Computed values

We ran r2SCAN+rVV10 on the reaction Mg-O + NH3 → Mg-NH2 + H-O of one molecule with one Mg-O bond in glassy MgSiO3 (typical site, 2.19 Å Mg–O bond between the attacked Mg (bonded to 6 O) and the leaving O (bonded to 1 Si and 3 Mg, at 90°, 90° and 99° to the bond), molecule absent) (remark: a learned potential made the glass) and found that its Bader atomic charge Q of the attacked magnesium centre is 1.73 e and its leaving O Bader charge is -1.65 e.